crystal	symmetry	functional	remark	mixing enthalpy with respect to Cm Cu2SnTe3 and Cm Cu2GeTe3 [meV per atom]
monoclinic Cu4SnGeTe6	Cm, No. 8	optB86b-vdW	doubtful: it includes the strain energy of another functional's geometry	2.038